Simulation summary

With HSE06 on r²SCAN geometries, we obtain for an O atom (bonded to 3 Ga at 1.84 to 1.95 Å) in amorphous-phase Ga₂O₃ (quenched, defect-free, sample ID 6) (remark: such values missed their lab check; a learned potential made the glass) a NQCC C_Q for ¹⁷O of 5.07 MHz.